Computed values

Calculations on NaSm3GeS7 (No. 173) with r²SCAN yield a shear modulus of 35.2 GPa, a Young's modulus of 90.1 GPa, a Poisson ratio of 0.28, a density of 4.94 g/cm³, a hydrostatic bulk modulus of 67.8 GPa and a universal anisotropy index of 0.59. Experiment gives it a density of 5.162 g/cm³ (hexagonal, single crystal, 100 K, calculated from X-ray cell).